Computed values

monoclinic IrCoNi2Si4 in Pm, no. 6, biaxially strained by -2.4% in the (001) plane by GFN1-xTB (tight binding) (remark: doubtful: it relaxed to a cell whose proportions differ from the given one's by over 8%) -> energy difference ΔE with respect to the unstrained lattice 9.690 meV/atom, direction-averaged in-plane stress σ_ip (positive for tension) -4.979 GPa
tetragonal copper monoiodide, ε_[110] = -1%, uniaxial by LDA -> energy difference ΔE with respect to the unstrained lattice 0.152 meV/atom, uniaxial stress (+ tensile, − compressive) -0.027 GPa
chalcopyrite silver aluminium diselenide in I-42d, no. 122, biaxially strained by +3% in the (110) plane by GGA-PBE -> energy difference ΔE with respect to the unstrained lattice 11.67 meV/atom, direction-averaged in-plane stress σ_ip (positive for tension) 2.448 GPa
Mo3WS8 in Imm2, +1.5% biaxial strain in the (010) plane, other dimensions held by PET-OMAD-S+D3(BJ) (machine-learned potential) -> energy difference ΔE with respect to the unstrained lattice 6.992 meV/atom, direction-averaged in-plane stress σ_ip (positive for tension) 4.432 GPa